Within HSEsol, a (100) slab of Al3Ru in P42/mnm (film thickness 9.7 Å) (remark: doubtful: it includes the strain energy of another functional's geometry) is found to have a γ_surf of 2.55 J/m². Within vdW-DF-C09, the (110) surface of Y2ZnAl in Fm-3m (7.5 Å film) (remark: doubtful: it includes the strain energy of another functional's geometry) is found to have a γ_surf of 1.48 J/m². A (11-20) slab of HgP2 in P63/mmc (film thickness 8.2 Å) was studied in DFT-r2SCAN (remark: doubtful: it includes the strain energy of another functional's geometry), where its γ_surf equals 0.48 J/m². A (110) slab of Al4CuCo3 in P4/mmm (film thickness 10.0 Å) was studied in DFT-r2SCAN, where its γ_surf equals 2.15 J/m². A (010) slab of W2Ta3C5 in Immm (film thickness 4.4 Å) was studied in DFT-PBEsol, where its γ_surf equals 1.72 J/m². Within PET-MAD-S 1.6+D3(BJ) (machine-learned potential), the (010) surface of MgBeSe2 in Cm (3.8 Å film) is found to have a γ_surf of 0.49 J/m². A (001) slab of WLa2N4 in Fddd (film thickness 16.4 Å) was studied in DFT-HSE06, where its γ_surf equals 0.97 J/m². Within HISS+SOC, the (100) surface of TaPd2 in Immm (4.3 Å film) (remark: doubtful: it includes the strain energy of another functional's geometry) is found to have a γ_surf of 2.35 J/m². A (001) slab of Sr2P in Fd-3m (film thickness 12.5 Å) was studied in optB88-vdW (remark: doubtful: it includes the strain energy of another functional's geometry), where its γ_surf equals 0.51 J/m². Within DFT-r2SCAN, a (10-10) slab of Pt3SrSi2 in P63/mmc (film thickness 3.6 Å) is found to have a γ_surf of 1.56 J/m². Within MACE-MPA-0 (machine-learned potential), a (10-10) slab of AlNi3Ta2 in P63/mmc (film thickness 4.2 Å) is found to have a γ_surf of 2.45 J/m². The (10-10) surface of ScZr8 in P6/mmm (14.9 Å film) was studied in HSE12 (remark: doubtful: it includes the strain energy of another functional's geometry), where its γ_surf equals 2.16 J/m². Within DFT-HSE06, a (11-20) slab of In5N4P in R3m (film thickness 5.4 Å) (remark: doubtful: it includes the strain energy of another functional's geometry) is found to have a γ_surf of 1.05 J/m². Within r2SCAN+SOC, the (001) surface of Ti2Nb3N5 in C2/m (9.7 Å film) (remark: doubtful: it includes the strain energy of another functional's geometry) is found to have a γ_surf of 1.96 J/m². A (10-10) slab of Al3IrHf2 in P63/mmc (film thickness 4.5 Å) was studied in N12 (remark: doubtful: it includes the strain energy of another functional's geometry), where its γ_surf equals 2.06 J/m². Within DFT-r2SCAN, the (110) surface of MgNbOsGa in F-43m (19.9 Å film) is found to have a γ_surf of 2.00 J/m². A (100) slab of NiTiBaAs2 in I-4m2 (film thickness 10.0 Å) was studied in DFT-PBEsol (remark: doubtful), where its γ_surf equals 1.30 J/m². A (001) slab of GaZnAg3Mg in P21/m (film thickness 8.9 Å) was studied in DFT-r2SCAN, where its γ_surf equals 0.74 J/m². Within DFT-HSE06, a (001) slab of InPt3Rh in Cmcm (film thickness 3.9 Å) (remark: doubtful: it includes the strain energy of another functional's geometry) is found to have a γ_surf of 1.87 J/m². A (11-20) slab of Al3GaInSb5 in R3m (film thickness 6.6 Å) was studied in SCAN+rVV10 (remark: doubtful: it includes the strain energy of another functional's geometry), where its γ_surf equals 0.69 J/m². The (100) surface of Li4CuNBr2 in Immm (5.5 Å film) was studied in r2SCAN+D4, where its γ_surf equals 0.92 J/m². A (110) slab of Pt2YCa in Fm-3m (film thickness 9.7 Å) was studied in DFT-r2SCAN, where its γ_surf equals 0.99 J/m². A (11-20) slab of potassium hexafluorophosphate in R-3 (film thickness 3.7 Å) was studied in DFT-HSE06 (remark: doubtful), where its γ_surf equals 0.09 J/m². A (001) slab of ScYN2 in I41/amd (film thickness 11.6 Å) was studied in DFT-r2SCAN, where its γ_surf equals 1.17 J/m². Within DFT-PBEsol, a (10-10) slab of Ni3CoFe2 in P-3m1 (film thickness 6.4 Å) is found to have a γ_surf of 2.73 J/m². A (100) slab of Pd3Co in I4/mmm (film thickness 7.6 Å) was studied in DFT-HSE06 (remark: doubtful: it includes the strain energy of another functional's geometry), where its γ_surf equals 1.33 J/m². A (10-10) slab of GaCu2RhSc4 in R-3m (film thickness 4.0 Å) was studied in DFT-HSE06 (remark: doubtful: it includes the strain energy of another functional's geometry), where its γ_surf equals 1.55 J/m². A (10-10) slab of BiMg5 in R32 (film thickness 4.8 Å) was studied in MACE-MPA-0 (machine-learned potential), where its γ_surf equals 0.57 J/m². Within DFT-HSE06, a (11-20) slab of CoAuO2 in R-3m (film thickness 10.0 Å) (remark: doubtful: it includes the strain energy of another functional's geometry) is found to have a γ_surf of 1.11 J/m². A (100) slab of CuNiZrSi2 in I-4m2 (film thickness 5.6 Å) was studied in HISS+SOC (remark: doubtful: it includes the strain energy of another functional's geometry), where its γ_surf equals 2.44 J/m². A (11-20) slab of Ba3As in R-3m (film thickness 6.9 Å) was studied in DFT-PBEsol, where its γ_surf equals 0.44 J/m². Within r2SCAN+SOC, a (001) slab of Pd4P in I41/a (film thickness 8.3 Å) (remark: doubtful: it includes the strain energy of another functional's geometry) is found to have a γ_surf of 1.55 J/m².